| crystal | space group | case | theory | result |
|---|---|---|---|---|
| barium dioxide | I4/mmm | on the lattice of SrO2 | MACE-MPA-0 (machine-learned potential) | elastic stiffness constant C44 24.09 GPa; ν_VRH 0.349 |
| ordered Ta₀.₅Nb₀.₅As | Imm2 | -1% biaxial strain in the (001) plane | PET-OMat-S (machine-learned potential) | lowest q = 0 optical phonon frequency ν_opt (minus sign if imaginary) 131.6 cm^-1 |